Calculated properties

bulk CdTe (F-43m) in which 6.25% of the tellurium sites are occupied by phosphorus (impurity density 9.0×10²⁰ cm⁻³), periodic array of neutral dopants, at the undoped r2SCAN+rVV10 lattice, no spin-orbit coupling; DFT-r2SCAN (remark: not checked against measurements); impurity scattering potential for holes (rms matrix element times cell volume) at q = 0.68 Å⁻¹ and 0.19 eV from the valence band edge: 60 eV Å³
bulk InSb (F-43m) in which 1.56% of the antimony sites are occupied by silicon (impurity density 2.3×10²⁰ cm⁻³), periodic array of neutral dopants, at the undoped r2SCAN+rVV10 lattice, no spin-orbit coupling; TASK on r2SCAN geometries (remark: not checked against measurements); impurity scattering potential for holes (rms matrix element times cell volume) at q = 0.42 Å⁻¹ and 0.18 eV from the valence band edge: 36 eV Å³
BAs (F-43m) with 3.12% of the As atoms replaced by Si (1.1×10²¹ cm⁻³), periodic array of neutral dopants, at the undoped r2SCAN lattice, no spin-orbit coupling; TASK on r2SCAN geometries (remark: not checked against measurements); impurity scattering potential for holes (rms matrix element times cell volume) at q = 0.66 Å⁻¹ and 0.48 eV from the valence band edge: 45 eV Å³
InSb (F-43m) with Si on 3.12% of the Sb sites (4.5×10²⁰ cm⁻³), periodic array of neutral dopants, at the undoped r2SCAN+rVV10 lattice, no spin-orbit coupling; DFT-r2SCAN (remark: not checked against measurements); impurity scattering potential for holes (rms matrix element times cell volume) at q = 0.48 Å⁻¹ and 0.25 eV from the valence band edge: 30 eV Å³